| Compound | Symmetry | Theory | Remark | K/G | Longitudinal speed of sound [km s⁻¹] | Shear sound velocity [km s⁻¹] | v_m [km s⁻¹] | θ_Debye [K] | Minimum lattice thermal conductivity κ_min [W/mK] |
|---|---|---|---|---|---|---|---|---|---|
| CrTlO3 | Pnma, #62 | r²SCAN+U | - | 2.18 | 5.89 | 3.14 | 3.51 | 469 | 1.4 |
| Cr2Te3 | P-31c, #163 | r²SCAN | metallic, and in good metals electrons carry most of the heat | 1.54 | 3.64 | 2.14 | 2.37 | 239 | 0.51 |
| Bi2Pd9Mg | P4/mmm, #123 | r²SCAN | metallic, and in good metals electrons carry most of the heat | 2.87 | 4.24 | 2.07 | 2.32 | 271 | 0.72 |
| BiIrMg2 | P4/mmm, #123 | r²SCAN | metallic, and in good metals electrons carry most of the heat | 4.27 | 3.07 | 1.30 | 1.46 | 159 | 0.42 |
| Sn6Mn6Dy | P6/mmm, #191 | r²SCAN | metallic, and in good metals electrons carry most of the heat | 1.31 | 4.05 | 2.49 | 2.75 | 306 | 0.70 |
| V4NbTi | F-43m, #216 | r²SCAN | metallic, and in good metals electrons carry most of the heat | 8.52 | 5.50 | 1.75 | 2.00 | 241 | 0.83 |
| RuNiZr2 | P4/mmm, #123 | r²SCAN | metallic, and in good metals electrons carry most of the heat | 2.54 | 5.42 | 2.75 | 3.08 | 358 | 0.92 |
| Pt5MnMg4 | P4/mmm, #123 | r²SCAN | metallic, and in good metals electrons carry most of the heat | 2.07 | 4.41 | 2.39 | 2.67 | 320 | 0.83 |
| Cs2LiV3F12 | R-3 | r²SCAN+U | - | 1.81 | 4.53 | 2.55 | 2.84 | 339 | 0.86 |
| Al4W | Cm, #8 | r²SCAN | metallic, and in good metals electrons carry most of the heat | 1.49 | 6.24 | 3.71 | 4.11 | 487 | 1.2 |
| Ir2RuSc3Ge3 | Amm2, #38 | r²SCAN | metallic, and in good metals electrons carry most of the heat | 1.86 | 5.57 | 3.12 | 3.47 | 407 | 1.0 |
| PtNb6Ta | Amm2, #38 | r²SCAN | metallic, and in good metals electrons carry most of the heat | 2.98 | 5.09 | 2.45 | 2.76 | 316 | 0.83 |
| In3RhSc2YGe2 | Amm2, #38 | r²SCAN | metallic, and in good metals electrons carry most of the heat | 1.67 | 4.96 | 2.86 | 3.18 | 346 | 0.79 |
| Al2Ag2Ca | P4/nmm, #129 | r²SCAN | metallic, and in good metals electrons carry most of the heat | 3.26 | 4.43 | 2.07 | 2.33 | 253 | 0.63 |
| Ir6FeCr | P4/mmm, #123 | r²SCAN | metallic, and in good metals electrons carry most of the heat | 1.65 | 5.40 | 3.13 | 3.47 | 431 | 1.1 |
| Cu2CaSr3O6 | Cm, #8 | r²SCAN | - | 1.79 | 6.11 | 3.46 | 3.85 | 475 | 1.2 |
| CaBa2 | R-3m, #166 | r²SCAN | metallic, and in good metals electrons carry most of the heat | 2.73 | 2.21 | 1.10 | 1.23 | 94 | 0.16 |
| Ag4Pd5 | I4/mmm, #139 | r²SCAN | metallic, and in good metals electrons carry most of the heat | 3.10 | 4.29 | 2.04 | 2.29 | 271 | 0.74 |
| La3Pt7B2 | R-3m | r²SCAN | metallic, and in good metals electrons carry most of the heat | 2.62 | 4.19 | 2.11 | 2.37 | 272 | 0.70 |
| HgHf2 | I4/mmm, #139 | r²SCAN | metallic, and in good metals electrons carry most of the heat | 2.20 | 3.71 | 1.97 | 2.20 | 236 | 0.55 |
| CuRb4Si2O7 | P-1, #2 | r²SCAN | - | 2.20 | 4.05 | 2.16 | 2.41 | 271 | 0.66 |
| Cu2BiKF8 | I422, #97 | r²SCAN | - | 2.97 | 4.24 | 2.04 | 2.30 | 283 | 0.79 |
| CrCoNi6 | Amm2 | r²SCAN | metallic, and in good metals electrons carry most of the heat | 1.93 | 6.13 | 3.39 | 3.78 | 509 | 1.5 |
| CaSr4Si3 | I4/mcm, #140 | r²SCAN | metallic, and in good metals electrons carry most of the heat | 1.39 | 4.75 | 2.88 | 3.18 | 300 | 0.59 |
| AgZrMg2 | P4/mmm, #123 | r²SCAN | metallic, and in good metals electrons carry most of the heat | 1.96 | 4.79 | 2.64 | 2.94 | 321 | 0.75 |
| manaksite (MnNaKSi4O10) | - | r²SCAN+U | - | 1.67 | 5.78 | 3.34 | 3.71 | 458 | 1.2 |
| Ga4Fe4La3 | I-43m, #217 | r²SCAN | metallic, and in good metals electrons carry most of the heat | 2.03 | 4.29 | 2.34 | 2.61 | 283 | 0.66 |
| Mo3Ti5 | Pmm2, #25 | r²SCAN | metallic, and in good metals electrons carry most of the heat | 6.24 | 5.21 | 1.89 | 2.15 | 252 | 0.78 |
| TbB4 | P4/mbm, #127 | r²SCAN | metallic, and in good metals electrons carry most of the heat | 1.21 | 7.70 | 4.83 | 5.31 | 730 | 2.1 |
| Fe7Co4Ga | P-1 | r²SCAN | metallic, and in good metals electrons carry most of the heat | 1.88 | 6.15 | 3.43 | 3.82 | 502 | 1.4 |
| YLaSbAs | R3m, #160 | r²SCAN+rVV10 | metallic, and in good metals electrons carry most of the heat | 1.64 | 4.55 | 2.64 | 2.93 | 282 | 0.57 |
| Y2RhPd3Ga4 | P-4m2 | r²SCAN | metallic, and in good metals electrons carry most of the heat | 5.12 | 4.42 | 1.74 | 1.97 | 223 | 0.64 |